| crystal | symmetry | case | theory | remark | electron affinity χ [eV] |
|---|---|---|---|---|---|
| scandium sesquitelluride | C2/m, No. 12 | (010) face, t_film = 18.2 Å | HSEsol | - | 4.4 |
| ordered In0.2Al0.8As0.6Sb0.4 | C2, No. 5 | (100) face, t_film = 9.4 Å | PBEsol | - | 4.2 |
| ordered Ga0.5Al1.5NP | Cm, No. 8 | (010) face, t_film = 6.9 Å | LDA | - | 3.9 |
| WZrMn2O8 | Cmmm, No. 65 | (010) face, t_film = 3.5 Å | PBEsol | not the ground state | 5.8 |